- (11-20) CoPd3 surface (R-3m), 4.0 Å film: GAM density of states within about 0.2 eV of the Fermi energy 1.538 states/eV per atom, spin polarization around the Fermi energy -72.79 %, largest single-site spin moment (m_max) 2.207 Bohr magnetons
- (1 0 0) Nb2Co2In surface (P4/mbm), 3.5 Å film: r2SCAN+SOC density of states within about 0.2 eV of the Fermi energy 0.892 states/eV per atom, largest single-site spin moment (m_max) 1.677 Bohr magnetons, maximum absolute site-resolved orbital moment m_orb 0.075 Bohr magnetons
- (0 0 1) Ta2WO6 surface (P4_2/mnm), 4.2 Å film: HSE06 density of states within about 0.2 eV of the Fermi energy 0.574 states/eV per atom
- Y2Ga2Se (R-3m), (11-20) surface, 6.1 Å film: r2SCAN density of states within about 0.2 eV of the Fermi energy 0.632 states/eV per atom